DFT results

Crystal; Space group; Theory; Heat of formation [eV/atom]
monoclinic VN2F4; P2/m, no. 10; r2SCAN+U+rVV10; -2.09
rhombohedral strontium cadmium iridium oxide Sr3CdIrO6; R-3c, no. 167; DFT-r2SCAN; -2.22